Calculations on AlCTa2 MAX phase with HSE06 hybrid DFT yield an average DOS within approximately ±0.4 eV of the Fermi level of 0.255 states/eV per atom.

With DFT (PBEsol), we obtain for neutral Vac_V in Cr2VW (space group Fm-3m) (32-atom supercell) an average DOS within approximately ±0.4 eV of the Fermi level of 0.820 states/eV per atom.

With DFT (PBEsol), we obtain for Ti2Ni2GeSi (space group Pmc21) an average DOS within approximately ±0.4 eV of the Fermi level of 0.536 states/eV per atom, a GH of 102.5 GPa, an E_VRH of 258.6 GPa, a ν_VRH of 0.262, a longitudinal wave speed cL in a polycrystal of 6.934 km/s and a speed of sound (shear waves, polycrystal) of 3.938 km/s.

Calculations on Si_C in C2GeHf4P (space group P-6m2) (substituted fraction x = 1/8) with SG4 yield an average DOS within approximately ±0.4 eV of the Fermi level of 0.320 states/eV per atom.

With r2SCAN+SOC, we obtain for Li substituting for Ga in Sr2RhGa (space group R3m) (1 in 7) an average DOS within approximately ±0.4 eV of the Fermi level of 0.661 states/eV per atom.

With BEEF-vdW, we obtain for neutral V_Sn (next to 3 Ge and 1 Sn) in GeSn (space group Cm) (36-atom supercell) (remark: doubtful: a label or description may not fit the structure that was computed) an average DOS within approximately ±0.4 eV of the Fermi level of 0.237 states/eV per atom.

Calculations on Zr_Y (next to 1 Sc, 8 Y and 4 Zn) in ScY2Zn (space group P4mm) (substituted fraction x = 1/16) with r2SCAN+SOC yield an average DOS within approximately ±0.4 eV of the Fermi level of 1.170 states/eV per atom.

Calculations on CeCoSi2 (space group Cmcm) with SOGGA (remark: doubtful: the result may have an error that comes from the set-up or the analysis) yield an average DOS within approximately ±0.4 eV of the Fermi level of 1.119 states/eV per atom.

With BEEF-vdW, we obtain for Ba2Nb5O9 (space group P4/mmm) an average DOS within approximately ±0.4 eV of the Fermi level of 0.197 states/eV per atom.

Calculations on a neutral Si vacancy (site 6 of 7) in Ti3VGeSi7 (space group P2) (36-atom cell) with MS-PBEl yield an average DOS within approximately ±0.4 eV of the Fermi level of 0.409 states/eV per atom.

With r2SCAN meta-GGA, we obtain for Cu_Pd in Al4Ga2LaPd (space group P4/mmm) (substituted fraction x = 1/4) an average DOS within approximately ±0.4 eV of the Fermi level of 0.212 states/eV per atom.

With r2SCAN meta-GGA, we obtain for Al5Co2Cu5 (space group P3m1) an average DOS within approximately ±0.4 eV of the Fermi level of 0.396 states/eV per atom, a spin polarisation of the electronic states near the Fermi level of -16.43 % and a highest spin moment of any atom of 1.448 μ_B.

With HSE06 hybrid DFT, we obtain for neutral V_Si (site 2 of 3) in Fe8Mn3Si5 (space group Pm-3m) (32-atom supercell) an average DOS within approximately ±0.4 eV of the Fermi level of 0.378 states/eV per atom, a spin polarisation of the electronic states near the Fermi level of -27.72 %, a net magnetic moment of the simulation cell (spin only) of 51.9 μ_B and a highest spin moment of any atom of 3.190 μ_B.

Calculations on Pd_Rh in NbRh (space group P4/mmm) (12.5% Pd substitution) with HSE12s yield an average DOS within approximately ±0.4 eV of the Fermi level of 0.685 states/eV per atom.

With HISS, we obtain for P_Se (site 2 of 3) in a sheet of NiSe6Ta2 (substituted fraction x = 1/18) an average DOS within approximately ±0.4 eV of the Fermi level of 0.074 states/eV per atom.

Calculations on neutral Se_Pt (site 3 of 5) in Pt5Se9Te (space group P3m1) (60-atom supercell) with MS-B86bl yield an average DOS within approximately ±0.4 eV of the Fermi level of 0.247 states/eV per atom.

With DFT (PBEsol), we obtain for Hf_Nb in Nb4O5 (space group P42/nmc) (substituted fraction x = 1/16) (remark: doubtful: this method may have relaxed the cell to another structure than the given one) an average DOS within approximately ±0.4 eV of the Fermi level of 0.344 states/eV per atom.

Calculations on AgCuInY (space group F-43m) with r2SCAN+D3(BJ)-ATM yield an average DOS within approximately ±0.4 eV of the Fermi level of 0.338 states/eV per atom.

With DFT-LDA, we obtain for rock-salt scandium monoselenide an average DOS within approximately ±0.4 eV of the Fermi level of 0.655 states/eV per atom.

With SG4, we obtain for N_C in a sheet of CNb2Se2 (substituted fraction x = 1/9) an average DOS within approximately ±0.4 eV of the Fermi level of 0.249 states/eV per atom.

With HSE06 hybrid DFT, we obtain for Ge_Al in Al2Ir3Mn (space group P-3m1) (substituted fraction x = 1/12) an average DOS within approximately ±0.4 eV of the Fermi level of 0.190 states/eV per atom, a spin polarisation of the electronic states near the Fermi level of 36.53 % and a highest spin moment of any atom of 4.152 μ_B.

With r2SCAN+D4, we obtain for neutral V_Ga (next to 8 Al and 4 Ga) in Al7Ga5 (space group C2/m) (36-atom supercell) an average DOS within approximately ±0.4 eV of the Fermi level of 0.380 states/eV per atom.

With DFT (PBEsol), we obtain for neutral Ag_Cu (site 1 of 6) in Ag5AlCu6 (space group Cm) (36-atom supercell) (remark: doubtful) an average DOS within approximately ±0.4 eV of the Fermi level of 0.278 states/eV per atom.

Calculations on neutral V_Ga (site 2 of 2) in Ga2MgRh4Zn (space group P4/mmm) (32-atom supercell) with r2SCAN meta-GGA yield an average DOS within approximately ±0.4 eV of the Fermi level of 0.430 states/eV per atom.